Calculated properties

amorphous InGaZnO4 with a low mass density of 5.53 g cm⁻³, O atom (bonded to 3 In at 2.03 to 2.09 Å), quenched sample no. 8, free of defects by r²SCAN with semicore states (remark: such values missed their lab check; a learned potential made the glass) => quadrupole coupling C_Q of ¹⁷O 4.47 MHz